InSH (P-6m2), keeping the ScSH lattice by WC → electronic DOS in a window of about ±0.2 eV centered on the Fermi energy 0.290 states/eV per atom, average v<sub>F</sub> 5.697 10⁵ m/s
nickel trialuminide (C2/m), [100] axis strained uniaxially by +2% by HSE (remark: doubtful: it relaxed to a cell whose proportions differ from the given one's by over 8%) → electronic DOS in a window of about ±0.2 eV centered on the Fermi energy 0.324 states/eV per atom, average v<sub>F</sub> 8.379 10⁵ m/s, E<sub>strained</sub> − E<sub>unstrained</sub> 2.803 meV atom⁻¹, uniaxial stress σ (positive in tension) 2.241 GPa
Hf<sub>2</sub>Zn<sub>3</sub>Ga (Pmm2) by optB88-vdW → electronic DOS in a window of about ±0.2 eV centered on the Fermi energy 0.469 states/eV per atom
TaAlAg<sub>4</sub> (F-43m) by r2SCAN+rVV10 → electronic DOS in a window of about ±0.2 eV centered on the Fermi energy 1.085 states/eV per atom
TiPd<sub>4</sub> (I4/m), keeping the CrPd<sub>4</sub> lattice by r2SCAN+rVV10 → electronic DOS in a window of about ±0.2 eV centered on the Fermi energy 0.964 states/eV per atom
A15 Nb<sub>3</sub>Au, (111) plane strained biaxially by +3% by r²SCAN → electronic DOS in a window of about ±0.2 eV centered on the Fermi energy 1.353 states/eV per atom, E<sub>strained</sub> − E<sub>unstrained</sub> 18.83 meV atom⁻¹, mean in-plane stress σ<sub>∥</sub> (positive = tensile) 5.817 GPa
WRh (Pmma), (010) plane strained biaxially by +2.4% by optB88-vdW → electronic DOS in a window of about ±0.2 eV centered on the Fermi energy 0.786 states/eV per atom, average v<sub>F</sub> 5.040 10⁵ m/s
InTlBi2 (I-42d) by r²SCAN → electronic DOS in a window of about ±0.2 eV centered on the Fermi energy 0.126 states/eV per atom